Calculated properties

compound; space group; case; method; remark; result
Ti2S2SeTe; P3m1, #156; -; LDA; -; mean density of states in a window of roughly ±0.2 eV centred on E_F 0.404 states/eV per atom
Y4Ir3Pd; P4/mmm, #123; -; r2SCAN; -; mean density of states in a window of roughly ±0.2 eV centred on E_F 0.487 states/eV per atom
MoNb2CN2; I4/mmm, #139; -; LDA; -; mean density of states in a window of roughly ±0.2 eV centred on E_F 0.560 states/eV per atom
Y3FeZn2; P4/mmm, #123; -; PBEsol+SOC; -; "mean density of states in a window of roughly ±0.2 eV centred on E_F 1.146 states/eV per atom; maximum local spin moment 1.549 Bohr magnetons; highest atom-resolved orbital moment m_L in absolute value 0.064 Bohr magnetons"
La3SnO; Pm-3m, #221; biaxial ε_∥ = -1.6%, (001) plane; HSE06; -; "mean density of states in a window of roughly ±0.2 eV centred on E_F 0.753 states/eV per atom; strain energy 5.807 meV per atom; direction-averaged in-plane stress σ_ip (positive for tension) -2.384 GPa"
Pt3AuZn4; P4/mmm, #123; -; WC; -; mean density of states in a window of roughly ±0.2 eV centred on E_F 0.247 states/eV per atom
HfRuPdGa; I-4m2, #119; -; r2SCAN; -; "mean density of states in a window of roughly ±0.2 eV centred on E_F 0.255 states/eV per atom; ⟨v_F⟩ 7.208 10⁵ m/s; unscreened plasma energy averaged over polarisation directions 4.803 eV; Drude plasma frequency for light polarized in the basal plane 1.742 eV; ħω_p,c 7.946 eV; (ρλ)_avg over directions 16.14 10⁻¹⁶ Ω m²"
LaTiCu2Ga; I-4m2; -; r2SCAN+SOC; -; mean density of states in a window of roughly ±0.2 eV centred on E_F 0.833 states/eV per atom
AgCu2Br4; I-4, #82; -; r2SCAN; -; mean density of states in a window of roughly ±0.2 eV centred on E_F 1.001 states/eV per atom
epsilon-titanium monoxide; -; -; PBEsol; -; "mean density of states in a window of roughly ±0.2 eV centred on E_F 0.152 states/eV per atom; unscreened plasma energy averaged over polarisation directions 2.051 eV; Drude plasma frequency for light polarized in the basal plane 2.008 eV; ħω_p,c 2.134 eV; (ρλ)_avg over directions 47.09 10⁻¹⁶ Ω m²; product of resistivity and electron mean free path in the ab plane 46.00 10⁻¹⁶ Ω m²"
ScIrGa2; Cmcm, #63; [010] axis strained uniaxially by +3%; optB88-vdW; -; mean density of states in a window of roughly ±0.2 eV centred on E_F 0.639 states/eV per atom
FeOsRhGe; F-43m, #216; -; r2SCAN; -; "mean density of states in a window of roughly ±0.2 eV centred on E_F 0.443 states/eV per atom; ⟨v_F⟩ 3.192 10⁵ m/s; spin polarisation of the electronic states near the Fermi level -39.80 %; maximum local spin moment 3.265 Bohr magnetons"
Sc2CoIn; P4/mmm, #123; biaxial ε_∥ = -1%, (100) plane; WC; -; "mean density of states in a window of roughly ±0.2 eV centred on E_F 0.484 states/eV per atom; ⟨v_F⟩ 4.242 10⁵ m/s; spin polarisation of the electronic states near the Fermi level 15.59 %; maximum local spin moment 0.934 Bohr magnetons"
Au2CdPbS2Se2; Fmm2; on the lattice of Ag2CdPbS2Se2; AM05; -; mean density of states in a window of roughly ±0.2 eV centred on E_F 0.466 states/eV per atom
Sn5Si; P-62m, #189; -; r2SCAN; doubtful; "mean density of states in a window of roughly ±0.2 eV centred on E_F 0.465 states/eV per atom; unscreened plasma energy averaged over polarisation directions 10.12 eV; ħω_p,c 10.07 eV"
In3AlN3As; Cm, #8; in the Ga3AlN3As lattice; AM05; -; mean density of states in a window of roughly ±0.2 eV centred on E_F 0.092 states/eV per atom